{"compound": "Sc3Co2Zn9", "space_group": "Immm, #71", "method": "r2SCAN meta-GGA", "states at the Fermi level per eV per atom of its element (Sc 3d)": 1.03, "states at the Fermi level per eV per atom of its element (Co 3d)": 0.88, "states at the Fermi level per eV per atom of its element (Zn 3d)": 0.013}
{"compound": "Cs4MnAs2S8", "space_group": "P-1, #2", "method": "HSE06 hybrid DFT", "calculated band gap [eV]": 2.90}
{"compound": "LuGa(BO3)2", "space_group": "R-3, #148", "method": "HSE06 hybrid DFT", "calculated least direct gap [eV]": 7.07, "calculated band gap with spin-orbit coupling [eV]": 6.85}
{"compound": "BaZnAs", "space_group": "C2/m", "method": "r²SCAN+rVV10", "quadrupole coupling size (Zn) [MHz]": 40.6, "highest NQR line (Zn) [MHz]": 12.2, "field gradient Vzz (As) [×10²¹ V/m²]": 7.38, "field gradient's asymmetry (As)": 0.16, "quadrupole coupling size (As) [MHz]": 55.5, "highest NQR line (As) [MHz]": 27.9}